compound, space group, case, method, result
trigonal ordered In0.875Ga0.125Se, No. 156, -, HSE06+D3(BJ), theoretical maximum bandgap in the neighbourhood of the Fermi energy 1.104 eV; theoretical E_LUMO − E_HOMO 1.104 eV
BiSb3Se4Te2, -, "P-for-Te substitution (next to 1 Bi and 5 Sb) in a sheet, 1 in 4", DFT-HSE06, theoretical maximum bandgap in the neighbourhood of the Fermi energy 0.950 eV; theoretical E_LUMO − E_HOMO 0.000 eV
tetragonal Na2H4AlO4Cl, No. 129, "neutral Na vacancy, 48-atom cell", DD-RSH-CAM, theoretical maximum bandgap in the neighbourhood of the Fermi energy 7.048 eV; theoretical E_LUMO − E_HOMO 1.302 eV; cell spin magnetic moment 1 μB; maximum local spin moment 0.127 μB
trigonal Bi2Se2ClI, No. 156, "Te-for-I substitution, 1 in 4", HSE06+D3(BJ), theoretical maximum bandgap in the neighbourhood of the Fermi energy 0.777 eV; theoretical E_LUMO − E_HOMO 0.239 eV; cell spin magnetic moment 1 μB; maximum local spin moment 0.283 μB